First-principles data

Compound; Space group; System; Functional; Remark; Result
ZrO2; P42/nmc; +1.5% shear strain between [100] and [001]; rigid-ion Morse (force field); doubtful; "energy relative to the unstrained cell 0.859 meV/atom; shear stress 1.663 GPa"
PtSn2S6; No. 164; -; r²SCAN+rVV10; -; "shear modulus (Hill average) 26.06 GPa; Young's modulus (Hill average) 64.51 GPa; elastic constant C11 159.0 GPa; elastic constant C12 43.43 GPa; elastic constant C13 16.26 GPa"
ordered Al0.5Ga1.5O3; No. 146; (0001) in-plane biaxial strain of +1%; r2SCAN; -; "hole mass (harmonic mean over directions) 1.552 m_e; energy relative to the unstrained cell 2.903 meV/atom; mean in-plane stress, positive in tension 5.119 GPa"
OsU2C2; No. 139; (001) in-plane biaxial strain of +3.6%; r2SCAN; -; "density of states within about 0.2 eV of the Fermi level 1.053 states/eV per atom; largest spin moment on one atom 0.930 μB"